DFT results

Ag2MnSb2S6 [C2/m]
functional: r2SCAN
elastic constant (C44): 13.8 GPa
elastic constant (C55): 20.4 GPa
elastic constant (C66): 31.0 GPa
elastic constant (C15): -0.2 GPa
elastic constant (C25): 2.8 GPa
elastic constant (C35): 5.3 GPa

Ga₅MnSc₂ [#139]
functional: r2SCAN
energy of formation: -0.5 eV per atom

GaLa₆Sn [#123]
functional: r2SCAN
states at the Fermi level: 1.16 per eV per atom

Ag8ZnAl2 [C2/m]
functional: r2SCAN
remark: metallic, and in good metals electrons carry most of the heat
bulk over shear modulus: 3.58
longitudinal sound speed: 4.05 km/s
transverse sound speed: 1.83 km/s
mean sound speed: 2.06 km/s
Debye temperature: 241 K
minimum lattice thermal conductivity: 0.66 W/(m K)